Calculated properties

In2RhCa8 (space group C2/m, monoclinic) by r2SCAN → stiffness coefficient c11 41.1 GPa, stiffness coefficient c12 18.0 GPa, stiffness coefficient c13 22.2 GPa, stiffness coefficient c22 55.7 GPa, stiffness coefficient c23 20.7 GPa, stiffness coefficient c33 45.3 GPa
As2Te2O9 (space group Cc, monoclinic) by r2SCAN → stiffness coefficient c11 131 GPa, stiffness coefficient c12 43.5 GPa, stiffness coefficient c13 24.9 GPa, stiffness coefficient c22 91.2 GPa, stiffness coefficient c23 35.0 GPa, stiffness coefficient c33 64.3 GPa
Y6SbAs2P3 (space group C2/m) by r2SCAN → stiffness coefficient c44 79.0 GPa, stiffness coefficient c55 49.2 GPa, stiffness coefficient c66 45.9 GPa, stiffness coefficient c15 14.7 GPa, stiffness coefficient c25 -8.2 GPa, stiffness coefficient c35 -7.5 GPa
Ca2FeTaO6 (space group P21/c) by r2SCAN+U → stiffness coefficient c11 289 GPa, stiffness coefficient c12 125 GPa, stiffness coefficient c13 110 GPa, stiffness coefficient c22 305 GPa, stiffness coefficient c23 115 GPa, stiffness coefficient c33 303 GPa